Al on As's site in As2Se3 in C2/m (on the 4i site with 6 Se neighbours at a mean 2.68 Å) was studied in DD-RSH-CAM (remark: this charge state isn't settled), where its nearest-neighbour Al–Se distance, charge state 0 equals 2.50 Å, its aluminum displacement from the lattice site in the 0 charge state equals 0.10 Å, its nearest-neighbour Al–Se distance, charge state -2 equals 2.50 Å and its aluminum displacement from the lattice site in the -2 charge state equals 0.20 Å.

An aluminum-on-germanium substitution in cristobalite-like germanium diselenide in I-42d was studied in HSE, where its nearest-neighbour Al–Se distance, charge state +1 equals 2.29 Å, its aluminum displacement from the lattice site in the +1 charge state equals 0.75 Å, its nearest-neighbour Al–Se distance, charge state -1 equals 2.38 Å and its aluminum displacement from the lattice site in the -1 charge state equals 0.01 Å.